First-principles data

Q: What does r2SCAN+rVV10 give for a neutral O vacancy in LaCoO3 [R-3c] (40-atom cell)?
A: The net spin magnetization integrated over the cell is 14 Bohr magnetons and the highest spin magnetic moment among all atomic sites is 2.138 Bohr magnetons.

Q: What does r2SCAN give for Ru2CuAl3 [Cmmm, #65]?
A: The lattice parameter along the a axis is 4.126 angstrom, the unit cell dimension b is 12.50 angstrom, the cell parameter along the c axis is 3.050 angstrom, the crystallographic density D_x is 7.319 g/cm³, the average nearest-neighbor distance ⟨d_NN⟩ is 2.537 angstrom and the shortest interatomic contact is 2.504 angstrom.

Task: estimate the HLE17 result for the (100) surface of Ag3AsSe4 [Pmn21] (15.9 Å film).
Answer: calculated minimum direct band gap 0.857 eV

Task: estimate the PBEsol result for manganese on the cobalt site (site 4 of 4) in RuCo2Cu [R3m, #160] (6.25% Mn) (remark: doubtful).
Answer: DOS within ~0.4 eV of E_F 1.156 states/eV per atom, spin polarization P close to the Fermi level -15.53 %, net spin magnetization integrated over the cell 16.95 Bohr magnetons and highest spin magnetic moment among all atomic sites 2.534 Bohr magnetons

Q: What does PBEsol give for La4Hf2TiO12 [R-3, #148] (remark: doubtful)?
A: The electron effective mass m* is 2.53 m_0.

Q: What does r2SCAN give for Mg5Zn [R32, #155] (remark: doubtful)?
A: The DOS within ~0.4 eV of E_F is 0.304 states/eV per atom.

Task: estimate the HSEsol result for La2SbSe (11-20) [R-3m, #166] (11.1 Å film).
Answer: calculated band gap E_g 0.00 eV

Q: What does PBEsol give for Nb12Ta3Mo [Amm2, #38]?
A: The DOS within ~0.4 eV of E_F is 1.300 states/eV per atom and the Nb3Mo–Nb3Ta mixing energy (I4/mmm endmembers as reference) is -1.218 meV/atom.

Q: What does AM05 give for Ta5RhPt4 (101) [P4/mmm, #123] (11.1 Å film)?
A: The WF is 4.16 eV.

Task: estimate the HSEsol result for RhNi (100) [I4_1/amd, #141] (3.6 Å film) (remark: doubtful: it includes the strain energy of another functional's geometry).
Answer: specific surface energy 1.72 J/m^2

Task: estimate the HSE03 result for La5Ag4 [C2/m, #12].
Answer: DOS within ~0.2 eV of E_F 1.075 states/eV per atom

Q: What does r2SCAN give for a neutral copper monovacancy (site 2 of 2) in NiCu2Si [I-4m2, #119] (32-atom cell)?
A: The DOS within ~0.4 eV of E_F is 0.424 states/eV per atom.